First-principles data

Formula	Symmetry	Case	lab value	Functional	Remark	Conduction band minimum below the vacuum level [eV]
CaTi2WO8	C2/m	(100) surface, 7.0 Å film	-	HISS	-	3.9
H2INa3	Immm	(010) facet, 9.4 Å thick film	-	WC	-	1.1
GdKS2	R-3m	(11-20) facet, 4.0 Å thick film	-	HSE06	-	1.9
BaBi2O4	R-3m	2D slab, 2L	-	r²SCAN+D3(BJ)	-	2.0
CdPbS4Sn2	Pm	2D slab, 1 ML	-	HISS	doubtful	2.7
rock salt strontium monosulfide	Fm-3m	(001) facet, 9.0 Å thick film	-	HSE06	-	1.5
CaN2Ti	Pmmn	(100) facet, 7.2 Å thick film	-	LDA	-	2.5
NiSeSi	-	thin film exposing the (100) face, thickness ≈ 8 Å, S substituted for the outermost Se	-	optB88-vdW	-	4.7
InNOZn	Pmc2_1	(010) facet, 11.6 Å thick film	-	HSE06	-	5.0
1T-palladium diselenide	-	2D slab, 1 ML	PdSe2 (Pbca): electron affinity 4.35 eV (nanostructure, 10.5 nm thick nanosheet)	LDA	-	5.0
Ag2CdS3SiTe	Cm	(010) facet, 3.9 Å thick film	-	r2SCAN	-	3.6
Mo3Se10W2	Cm	2D slab, 2L	-	rVV10	doubtful	4.0
cesium magnesium triiodide	P6_3/mmc	(10-10) facet, 14.1 Å thick film	-	r²SCAN+D4	-	1.6
cupric molybdate	Cmcm	(110) facet, 9.6 Å thick film	-	r2SCAN	-	5.1
Al4As4GaP	Imm2	(100) facet, 8.0 Å thick film	-	HSE06	-	4.0
O6SnTi2	P-31m	(10-10) facet, 13.0 Å thick film	-	optPBE-vdW	-	5.1
Al3AsGa2Sb4	Cm	(010) facet, 6.4 Å thick film	-	r²SCAN+D3(BJ)-ATM	-	4.8
KNaC2	Pnma	(010) surface, 10.9 Å film	-	LDA	-	1.3
SnGeTe2	Fdd2	(100) surface, 10.8 Å film	-	PBEsol	-	4.5
Se10Sn2Ti2Zr	-	2D slab	-	LDA	-	5.6
Re2SSe3	P-1	2D slab, 2L	-	rVV10	-	4.3
SnTe2Zn	P6_3mc	2D slab, 1 ML	-	TM	doubtful	4.7
CrGe2LiO6	C2/c	(001) facet, 10.2 Å thick film	-	HSE12	-	4.0
Mg2TaN3	Cmc21	(100) surface, 5.1 Å film	-	optB86b-vdW	-	2.5
H6Na2Pd	Fm-3m	(111) facet, 8.3 Å thick film	-	r²SCAN+rVV10	-	2.4
platinum disulphide	Pbca	2D slab, 4L	-	TPSS	-	3.9
MnTa2F12	P-1	sheet, 2 layers	-	rVV10	-	4.6
Pb3Sn3S2Se4	P-3m1	(10-10) surface, 10.9 Å film	-	vdW-DF3-opt1	-	4.3
TlAsS2	P-1	sheet, 1 layer	-	r²SCAN+rVV10	-	3.5
Cu2S3Si	Cmc2_1	(100) facet, 5.4 Å thick film	-	HSEsol	-	3.3
AlGaP2	R-3m	(11-20) facet, 5.8 Å thick film	-	HISS+SOC	-	4.7
GeSi	Pmma	(100) facet, d_slab = 7.8 Å, hydrogen termination	-	LDA	-	3.6